Simulation summary

* Zn<sub>8</sub>TeSe<sub>7</sub> (No. 216), Te self-interstitial (Te<sub>i</sub>): r2SCAN with HSE06 band edges N<sub>unpaired</sub> (q = +2) 0.00, N<sub>unpaired</sub> (q = +1) 1, N<sub>unpaired</sub> (q = 0) 0.00